Calculated properties

At the GGA-PBEsol level, monoclinic Mg2Zn2Se3Te [Cm] shows a bulk modulus K of 51 GPa.
According to GGA-PBEsol, a Sb atom occupying a Bi lattice site in tetragonal Pd6CuBi [P4/mmm] (site fraction 1/4) has a D(E) averaged from about 0.4 eV below to about 0.4 eV above EF of 0.899 states/eV per atom.
At the MS0 level, In substituting for Pt in fluorite-type PtAl2 [Fm-3m] (1 in 16) shows a D(E) averaged from about 0.4 eV below to about 0.4 eV above EF of 0.358 states/eV per atom.
According to GGA-PBEsol, a Ni atom occupying a Rh lattice site in cubic IrRhZnAl [F-43m] (site fraction 1/8) has a D(E) averaged from about 0.4 eV below to about 0.4 eV above EF of 0.287 states/eV per atom.
According to HSE06, trigonal Mg3RhAg2 [P-3m1] has a D(E) averaged from about 0.4 eV below to about 0.4 eV above EF of 0.259 states/eV per atom.
According to r2SCAN+rVV10, Fe substituting for Ni in La2NiPtO6 [C2/m] (1 in 4) (remark: not the ground state) has a calculated width of the largest electronic gap close to EF of 0.903 eV and a calculated energy gap between occupied and unoccupied states of 0.000 eV.
At the HSE06 level, trigonal IrCo (10-11) [P-3m1] (8.8 Å thin film) (remark: doubtful) shows a WF of 4.6 eV.
At the r²SCAN level, an As atom occupying an Al lattice site in NiAs-type AlP [P63/mmc] (site fraction 1/18) shows a cell length a of 3.594 angstrom, a c-axis lattice parameter of 5.745 angstrom, a ⟨d⟩ from the doped site to its 6 NNs of 2.556 angstrom and a ΔV/V (per-atom volumes) of 0.872 %.
According to GGA-PBEsol, tetragonal GaBi2 [I4/mmm] has a ΔHf of 0.1 eV per atom.
At the SG4 level, Mg2Cd2STe3 [C2] shows a calculated width of the largest electronic gap close to EF of 1.401 eV and a calculated energy gap between occupied and unoccupied states of 1.401 eV.
At the SG4 level, a Sn atom occupying an In lattice site (site 2 of 2) in tetragonal Au15AgIn4 [P4/mmm] (site fraction 1/8) shows a D(E) averaged from about 0.4 eV below to about 0.4 eV above EF of 0.324 states/eV per atom.
According to HISS, a Nb atom occupying a vanadium lattice site in spinel Mg2VO4 (site fraction 1/4) has a total magnetic moment per cell of 4 Bohr magnetons and a largest local magnetic moment (spin contribution) of 1.560 Bohr magnetons.
At the optPBE-vdW level, a neutral Zr-on-Hf antisite in HfZrO4 [I41/amd] (24-atom cell) shows a calculated width of the largest electronic gap close to EF of 3.508 eV and a calculated energy gap between occupied and unoccupied states of 3.508 eV.
At the GGA-PBEsol level, orthorhombic FeF2 (001) [Pbcn] (9.8 Å thin film) (remark: not the ground state; doubtful: the cells may differ in a second way, such as a distortion that only some of them made, so their differences needn't come from the stated change) shows a surface energy per unit area of 0.3 J/m2.
At the HSE06 level, tetragonal AgGa6 [P4/mmm] shows a D(E) averaged from about 0.4 eV below to about 0.4 eV above EF of 0.324 states/eV per atom.
According to r²SCAN, a Gd atom occupying an Y lattice site (site 2 of 2) in bixbyite Y2O3 (site fraction 1/16) has a total magnetic moment per cell of 7 Bohr magnetons and a largest local magnetic moment (spin contribution) of 6.911 Bohr magnetons.